fluorinated monoclinic HfO2(001), with 7.6 bridging F per nm², F atom (bonded to B, and to Hf of the surface; one of 2 alike) of intact adsorbed BF3, coverage 0.95 per nm² by HSE06 ΔSCF on r2SCAN+rVV10 geometries (remark: its lab check passed, but had no case like this; one of several forms of this termination; the surface is metastable, as it has a lower form) => F 1s core-level binding energy (CLBE, from the surface's pre-adsorption vacuum level, aligned to one measured peak) 692.06 eV
pristine GaAs(110), F atom (in F5W; bonded to W; F-W 1.87 Å) of the adsorbed product of the step WF6 → WF5* + F*, at a coverage of 0.74/nm² by HSE06 ΔSCF on r2SCAN+rVV10 geometries (remark: its lab check passed, but had no case like this; the product may have lower forms; less sure, as electrons probably drifted into a level that the hole pulls down) => F 1s core-level binding energy (CLBE, from the surface's pre-adsorption vacuum level, aligned to one measured peak) 689.50 eV